Simulation summary

With GGA-PBEsol, we obtain for K₂ZnGeCl₆ (R3) a static dielectric constant of 6.4.
Calculations on Sn2Ge5Si (P3m1) (-1.5% uniaxial strain along [0001]) with HISS yield a volume of 24.7 Å³/atom.